| Crystal | Symmetry | System | Theory | Remark | Result |
|---|---|---|---|---|---|
| zincblende GaAs | - | vacancy–Zn complex (V(Ga)–Zn(Ga)), net spin 1 μB at charge -1 and 0 μB at charge -2 | HISS + one-dimensional multiphonon theory with HSE06 coupling | the same atoms are lower as another defect; the spin is unsure; the pair isn't bound at some charges; from an extrapolated curve; other routes probably dominate; such values missed their lab check badly, and real capture can be far faster | electron capture cross section by direct multiphonon emission at room temperature for the defect in charge state -1 7.2e-23 cm² |
| rutile (TiO₂) | - | Os incorporated on the Ti sublattice, net spin 1 μB at charge +3 and 2 μB at charge +2 | r2SCAN + one-dimensional multiphonon theory with HSE06 coupling | depends on the cell's size; the host also self-traps holes; from an extrapolated curve; depends on where the coupling is taken; such values missed their lab check badly, and real capture can be far faster | direct NMP hole capture cross section, 300 K, charge state +2 2e-15 cm² |
| m-HfO₂ | - | H–S complex (Hᵢ–S(O)), on the O site with 3 Hf neighbours at a mean 2.08 Å, net spin 0 μB at charge +1 and 1 μB at charge 0 | HISS + one-dimensional multiphonon theory with HSE06 coupling | one charge is never the lowest (negative U); from an extrapolated curve; near or past the s-wave limit, so it only shows fast capture; such values missed their lab check badly, and real capture can be far faster | electron capture cross section by direct multiphonon emission at room temperature for the defect in charge state +1 2e-13 cm² |
| wurtzite GaN | P6₃mc, #186 | vacancy–P complex (V(Ga)–P(N)), net spin 1 μB at charge -2 and 0 μB at charge -3 | HISS + one-dimensional multiphonon theory with HSE06 coupling | the same atoms are lower as another defect; such values missed their lab check badly, and real capture can be far faster | electron capture cross section by direct multiphonon emission at room temperature for the defect in charge state -2 6e-20 cm² |